[OFR2] eta-AuSn4 [Ccce]: density of states within about 0.2 eV of the Fermi level = 0.422 states/eV per atom